First-principles data

r2SCAN+rVV10//rev-vdW-DF2 gives the reaction MoOI2* → MoI2* + O* on Si-terminated Mo3Si(110) (remark: the same calculation in rev-vdW-DF2 missed its lab check; the saddle has no imaginary mode on a rigid slab) an activation energy (Ea) relative to the adsorbed reactant state of 0.91 eV.
B2GP-PLYP-D3(BJ)//ωB97X-D3(BJ) predicts that dissociative electron attachment to gas-phase AlCl(OSiH3) producing AlCl⁻ and SiH3O (remark: not checked against measurements) has a thermochemical threshold at 0 K of 3.71 eV.